At the HSE06 level, a (311) film of NiSi2 (about 15 Å thick, with Sn for the outermost Si) shows a work function of 4.40 eV.
At the SevenNet-0 (machine-learned potential) level, cubic Ta₃TiMn₈Al₄ [Pm3̄m] shows a transverse speed of sound in a polycrystal of 2.927 km/s and an elastic Debye temperature of 411.5 K.
At the PBEsol+DMFT level, the (0 1 0) face of monoclinic HfMnO₄ [P2/c] (10.3 Å thick film) (remark: not the ground state) shows a theoretical band gap of 1.97 eV.
At the PBEsol level, orthorhombic Y₂Ga₃Al₃ [Pmmm] shows a density of states within about 0.4 eV of the Fermi level of 0.344 states/eV per atom.